Computed values

PBEsol run on 8H-ZnS finished: a-axis length = 3.788 angstrom, cell length c = 24.77 angstrom, density = 4.205 g/cm3, average nearest-neighbour interatomic distance = 2.320 angstrom, d_min(S–first shell) = 2.319 angstrom, maximum distance from S to its first-shell neighbors = 2.325 angstrom; vs experiment: a = 3.82, c = 24.96 Å (8H); ZnS (phase not stated): density = 4.04 g/cm³
PBE run on SnSi5C3Ge3 in P3m1, No. 156, -0.5% uniaxial strain parallel to [0001] finished: a-axis length = 3.587 angstrom, cell length c = 17.94 angstrom, density = 4.260 g/cm3, average nearest-neighbour interatomic distance = 2.079 angstrom, d_min(C–first shell) = 1.888 angstrom, maximum distance from C to its first-shell neighbors = 2.139 angstrom
PBE run on HfTiO4 in Pnc2, No. 30, -2.4% biaxial strain parallel to (001) finished: a-axis length = 4.955 angstrom, cell length b = 4.674 angstrom, cell length c = 5.893 angstrom, density = 7.066 g/cm3, average nearest-neighbour interatomic distance = 1.908 angstrom, d_min(O–first shell) = 1.847 angstrom; vs experiment: unstrained HfTiO4 (Pbcn): density = 7.21 g/cm³
PBEsol run on WMoN2 in P63/mmc finished: a-axis length = 2.832 angstrom, cell length c = 11.43 angstrom, density = 12.88 g/cm3, average nearest-neighbour interatomic distance = 2.160 angstrom, d_min(W–first shell) = 2.194 angstrom, maximum distance from W to its first-shell neighbors = 2.194 angstrom
rev-vdW-DF2 run on GeSiCSn in R3m, No. 160 finished: a-axis length = 3.341 angstrom, cell length c = 45.57 angstrom, density = 5.234 g/cm3, average nearest-neighbour interatomic distance = 2.150 angstrom
PBE run on BaCaBi2Sb2 in Cm, No. 8 finished: a-axis length = 10.33 angstrom, cell length b = 4.322 angstrom, cell length c = 10.03 angstrom, density = 6.493 g/cm3, average nearest-neighbour interatomic distance = 3.242 angstrom, cell angle beta (conventional cell) = 106.7 deg
PBE run on Ga3Al3As2PSb3 in P31m, P31m order with 67% unlike pairs finished: a-axis length = 7.239 angstrom, cell length c = 6.906 angstrom, density = 4.430 g/cm3, average nearest-neighbour interatomic distance = 2.502 angstrom
PBE run on Ga3Al3N4As2 in Cm finished: a-axis length = 17.94 angstrom, cell length b = 3.428 angstrom, cell length c = 5.691 angstrom, density = 4.707 g/cm3, average nearest-neighbour interatomic distance = 2.049 angstrom, cell angle beta (conventional cell) = 90.42 deg